Calculations on the (111) face of Sc2Rh6B (space group Fm-3m) (18.3 Å film) with HSE06 yield a computed bandgap energy of 0.00 eV.